formula	space group	functional	remark	electron band mass [m_0]
alpha-stannous selenide	-	GLLB-SC	-	0.17
SeTeZn$_{2}$	Pmc2$_{1}$, no. 26	DFT (PBEsol)	-	0.09
W3MoSe4TeS3	Pm	PBE+D3(BJ)	doubtful	0.64
luzonite-type Ga$_{3}$InP$_{4}$	-	GLLB-SC	-	0.17
In4GaP2Sb3	Cm	r2SCAN+rVV10	doubtful: the gap is so narrow that the bands may be inverted	0.03
indium aluminum gallium sulfide In$_{2}$AlGaS$_{6}$	R3, no. 146	DFT (PBE)	-	0.09
Br$_{2}$Cl$_{7}$FNa$_{8}$Tl$_{2}$	Pm, no. 6	BLYP	-	1.14
yttrium orthoniobate (YNbO$_{4}$)	P2/c, no. 13	RPBE	-	2.02
B$_{6}$NP$_{5}$	P31m, no. 157	DFT (PBE)	-	0.34
indium gallium selenide In$_{3}$GaSe$_{4}$	Pm, no. 6	r2SCAN+D3(BJ)	-	0.13
Zr2Se3S	Cm	DFT (r2SCAN)	doubtful	0.49
Mg6As2PBr3	R32	DFT (PBEsol)	-	0.20